DFT results

formula  space group  case  functional  computed band gap [eV]
tetragonal AgAl3P2Se2  P-4m2  on the lattice of AgAl3As2Se2  HSE06  2.29
monoclinic C7H7NO2S4  P2_1/c  at 3 GPa  DD-RSH-CAM  2.96
orthorhombic Nb9Cu  Cmmm  -  r2SCAN  0.00
tetragonal CoNi2In3  P4/mmm  -  r2SCAN+SOC  0.00